First-principles data

Q: What does rVV10 give for triclinic C$_4$H$_{20}$Cl$_6$Ir$_2$O$_6$ [#2] (+1.6% biaxial strain parallel to (001))?
A: The atomic volume is 11.3 Å^3/atom.

Q: What does WC give for cubic BaSiO$_3$ [#221] (lattice fixed to that of SrSiO$_3$)?
A: The hole eff. mass (directional harmonic avg.) is 0.666 m₀.

Task: estimate the r2SCAN result for Pb2Zn2S3Te [R3m] (on the lattice of Pb2Cd2S3Te).
Answer: hole eff. mass (directional harmonic avg.) 1.444 m₀

Task: estimate the PBEsol result for tetragonal SnMgAg$_2$S$_4$ [#121].
Answer: formation enthalpy -0.54 eV/atom

Q: What does SevenNet-l3i5 (machine-learned potential) give for rhombohedral Al$_3$Cu$_3$Ru [#160]?
A: The atomic volume is 13.7 Å^3/atom.

Task: estimate the TPSS result for tetragonal Cd$_2$Hg$_2$S$_3$Te [#99].
Answer: atomic volume 24.4 Å^3/atom

Q: What does r2SCAN give for K2PbAs2 [Ibam]?
A: The ρ$_{calc}$ is 4.064 g/cm³, the average nearest-neighbor distance is 2.986 Å, the lattice parameter along the a axis is 7.317 Å, the unit-cell edge length b is 13.57 Å, the unit cell dimension c is 7.165 Å and the mean distance between the lead site and the 4 closest atoms is 2.731 Å.

Q: What does rMS-RPBEl give for orthorhombic GaAg$_7$ [#69]?
A: The electronic DOS in a window of about ±0.2 eV centered on the Fermi energy is 0.280 states/eV per atom.